DFT results

Crystal & Symmetry & System & Theory & Remark & Result & experimental value \\
\hline
monoclinic Ge1 Mg1 N4 Si1 Sn1 & Cm & superlattice, 1/1 stacking & DFT (r2SCAN) & doubtful & hole effective mass mh* harmonically averaged over directions 0.653 mₑ & - \\
tetragonal Fe2 Pd1 & I4/mmm & - & DFT (PBE) & - & formation energy from the elements 0.02 eV per atom & - \\
tetragonal ordered Sn0.5Ge0.5O2 & P-421m & superlattice, 2/2 stacking & PET-OMat-S (machine-learned potential) & - & cell volume per atom 11.2 Å3/atom & - \\
Sb2 Se1 Te2 & - & isolated sheet, 2L, parallel, top-layer Te over bottom-layer Se & PBE+D3(BJ) & doubtful & CBM depth below vacuum 4.94 eV & - \\
triclinic Co1 Cu1 P4 & P-1 & - & DFT (PBE) & - & formation energy from the elements -0.23 eV per atom & - \\
Pt1 Te2 & - & isolated sheet, parallel bilayer, Te-on-Te stacking & PBE+D3(BJ) & - & valence band maximum below the vacuum level 4.45 eV & - \\
tetragonal C1 Hf2 N1 & P4/nmm & superlattice, 2/2 stacking & DFT (PBE) & - & density of states within about 0.4 eV of the Fermi energy 0.197 states/eV per atom & - \\
In1 S1 & - & isolated sheet & revPBE & - & calculated lowest direct bandgap 2.006 eV & - \\
Bi1 Sb1 Se3 & - & isolated sheet, 2L, parallel, top-layer Se over bottom-layer Sb & MS2 & doubtful & valence band maximum below the vacuum level 5.51 eV & - \\
monoclinic Al1 Br1 In1 P1 & Pm & superlattice, 4/4 stacking & DFT (PBEsol) & - & cell volume per atom 24.9 Å3/atom & - \\
GeBrI & - & sheet, two layers, turned 180°, I over I & hybrid DFT (HSE06) & doubtful & valence band maximum below the vacuum level 6.93 eV & - \\
siderite (FeCO3) & R-3c & - & DFT (PBEsol) & - & cell length a 4.674 Å; unit cell dimension c 14.89 Å; density 4.098 g/cm^3; ⟨dNN⟩ 1.455 Å; mean Fe–neighbor distance (6 nearest neighbors) 2.110 Å & a = 4.689, c = 15.373 Å (siderite), density 3.89 g/cm³ (siderite) \\